{"compound": "CaF₆Mo", "space_group": "R3̄m", "system": "keeping the SrMoF₆ lattice", "method": "r2SCAN meta-GGA", "computed band gap [eV]": 0.00}